Computed values

gas-phase protolysis Ru(C2H5)Cp(CO)2 + CH3OH → Ru(CH3O)Cp(CO)2 + C2H6 by transition-state theory with Eckart tunneling on ωB97M-V//ωB97X-D3(BJ) (remark: this method missed its lab check on rates; part of the path wasn't followed, so the barrier may be higher) -> base-10 logarithm of the high-pressure-limit probability of reaction per collision at 100 °C -26.9, base-10 logarithm of the high-pressure-limit probability of reaction per collision at 200 °C -22.6, base-10 logarithm of the high-pressure-limit probability of reaction per collision at 300 °C -19.7, base-10 logarithm of the high-pressure-limit probability of reaction per collision at 400 °C -17.7
gas-phase conversion of SiF3OCH3 to SiF2(OCH3)2 via protonolysis by CH3OH with release of HF by transition-state theory with Eckart tunneling on ωB97M-V//ωB97X-D3(BJ) (remark: this method missed its lab check on rates) -> base-10 logarithm of the high-pressure-limit probability of reaction per collision at 100 °C -16.5, base-10 logarithm of the high-pressure-limit probability of reaction per collision at 200 °C -14.3, base-10 logarithm of the high-pressure-limit probability of reaction per collision at 300 °C -12.8, base-10 logarithm of the high-pressure-limit probability of reaction per collision at 400 °C -11.7
gas-phase ligand exchange W((CH3)3CN)2(N(CH3)2)2 + AlH3 → WH((CH3)3CN)2(N(CH3)2) + AlH2(N(CH3)2) by transition-state theory with Eckart tunneling on ωB97M-V//ωB97X-D3(BJ) (ωB97X-V for some structures) (remark: not checked against measurements; in ωB97M-V at 300 °C it's limited by collisions, so only an upper bound; overstated, as the saddle lies below the reactants; the pair may be trapped as a complex) -> base-10 logarithm of the high-pressure-limit probability of reaction per collision at 100 °C 0.0, base-10 logarithm of the high-pressure-limit probability of reaction per collision at 200 °C 0.0, base-10 logarithm of the high-pressure-limit probability of reaction per collision at 300 °C 0.0, base-10 logarithm of the high-pressure-limit probability of reaction per collision at 400 °C 0.0
gas-phase conversion of SiCl(OH)3 to Si(OH)4 via protonolysis by H2O with release of HCl by transition-state theory with Eckart tunneling on ωB97M-V//ωB97X-D3(BJ) (remark: this method missed its lab check on rates; part of the path wasn't followed, so the barrier may be higher) -> base-10 logarithm of the high-pressure-limit probability of reaction per collision at 100 °C -12.2, base-10 logarithm of the high-pressure-limit probability of reaction per collision at 200 °C -10.7, base-10 logarithm of the high-pressure-limit probability of reaction per collision at 300 °C -9.7, base-10 logarithm of the high-pressure-limit probability of reaction per collision at 400 °C -9.0
the gas-phase protolysis Ta(CH3)3(OH)Cl + H2O → Ta(CH3)3(OH)2 + HCl by transition-state theory with Eckart tunneling on ωB97M-V//ωB97X-D3(BJ) (remark: this method missed its lab check on rates) -> base-10 logarithm of the high-pressure-limit probability of reaction per collision at 100 °C -8.8, base-10 logarithm of the high-pressure-limit probability of reaction per collision at 200 °C -7.8, base-10 logarithm of the high-pressure-limit probability of reaction per collision at 300 °C -7.2, base-10 logarithm of the high-pressure-limit probability of reaction per collision at 400 °C -6.7
the gas-phase oxidative addition Ir(acac) + CH4 → IrH(acac)(CH3), acac: acetylacetonate by transition-state theory with Eckart tunneling on ωB97M-V//ωB97X-D3(BJ) (remark: this method missed its lab check on rates; in ωB97M-V at 300 °C it's limited by collisions, so only an upper bound; overstated, as the saddle lies below the reactants; may be far slower at low pressure) -> base-10 logarithm of the high-pressure-limit probability of reaction per collision at 100 °C 0.0, base-10 logarithm of the high-pressure-limit probability of reaction per collision at 200 °C 0.0, base-10 logarithm of the high-pressure-limit probability of reaction per collision at 300 °C 0.0, base-10 logarithm of the high-pressure-limit probability of reaction per collision at 400 °C 0.0
the gas-phase protolysis Ni(CH2CHCH2)Cp + CH3SH → Ni(CH2CHCH2)(CH3S) + CpH by transition-state theory with Eckart tunneling on ωB97M-V//ωB97X-D3(BJ) (remark: this method missed its lab check on rates; part of the path wasn't followed, so the barrier may be higher) -> base-10 logarithm of the high-pressure-limit probability of reaction per collision at 100 °C -14.7, base-10 logarithm of the high-pressure-limit probability of reaction per collision at 200 °C -12.7, base-10 logarithm of the high-pressure-limit probability of reaction per collision at 300 °C -11.4, base-10 logarithm of the high-pressure-limit probability of reaction per collision at 400 °C -10.5
formation of CH3SiH(CH3)SiF2CH3 from SiH(CH3)3 and SiF2 via gas-phase insertion by transition-state theory with Eckart tunneling on ωB97M-V//ωB97X-D3(BJ) (remark: this method missed its lab check on rates; may be far slower at low pressure) -> base-10 logarithm of the high-pressure-limit probability of reaction per collision at 100 °C -24.9, base-10 logarithm of the high-pressure-limit probability of reaction per collision at 200 °C -20.9, base-10 logarithm of the high-pressure-limit probability of reaction per collision at 300 °C -18.2, base-10 logarithm of the high-pressure-limit probability of reaction per collision at 400 °C -16.3
gas-phase silylation MnCp2 + SiH4 → Mn(SiH3)Cp + CpH by transition-state theory with Eckart tunneling on ωB97M-V//ωB97X-D3(BJ) (remark: not checked against measurements; a ground state's spin is unsure) -> base-10 logarithm of the high-pressure-limit probability of reaction per collision at 100 °C -23.3, base-10 logarithm of the high-pressure-limit probability of reaction per collision at 200 °C -19.1, base-10 logarithm of the high-pressure-limit probability of reaction per collision at 300 °C -16.3, base-10 logarithm of the high-pressure-limit probability of reaction per collision at 400 °C -14.3
the gas-phase ligand exchange SiH(CH3)3 + SiH4 → SiH2(CH3)2 + SiH3CH3 by transition-state theory with Eckart tunneling on ωB97M-V//ωB97X-D3(BJ) (remark: not checked against measurements) -> base-10 logarithm of the high-pressure-limit probability of reaction per collision at 100 °C -45.0, base-10 logarithm of the high-pressure-limit probability of reaction per collision at 200 °C -36.4, base-10 logarithm of the high-pressure-limit probability of reaction per collision at 300 °C -30.8, base-10 logarithm of the high-pressure-limit probability of reaction per collision at 400 °C -26.8
the gas-phase protolysis RhCl3 + (CH3)2NNH2 → Rh(CH3N(CH3)NH)Cl2 + HCl by transition-state theory with Eckart tunneling on ωB97M-V//ωB97X-D3(BJ) (remark: this method missed its lab check on rates; in ωB97M-V at 300 °C it's limited by collisions, so only an upper bound; a ground state's spin is unsure; overstated, as the saddle lies below the reactants) -> base-10 logarithm of the high-pressure-limit probability of reaction per collision at 100 °C 0.0, base-10 logarithm of the high-pressure-limit probability of reaction per collision at 200 °C 0.0, base-10 logarithm of the high-pressure-limit probability of reaction per collision at 300 °C 0.0, base-10 logarithm of the high-pressure-limit probability of reaction per collision at 400 °C 0.0
gas-phase reaction MoOCl4 + Si(CH3)(OSiH3)3 → Mo(OSi(OSiH3)3)(CH3)Cl4, second reactant: a molecular model of a methyl; surface modeled: a low-k organosilicate by transition-state theory with Eckart tunneling on ωB97M-V//ωB97X-D3(BJ) (ωB97X-V for some structures) (remark: not checked against measurements; a lower saddle may exist) -> base-10 logarithm of the high-pressure-limit probability of reaction per collision at 100 °C -36.0, base-10 logarithm of the high-pressure-limit probability of reaction per collision at 200 °C -29.8, base-10 logarithm of the high-pressure-limit probability of reaction per collision at 300 °C -25.8, base-10 logarithm of the high-pressure-limit probability of reaction per collision at 400 °C -22.9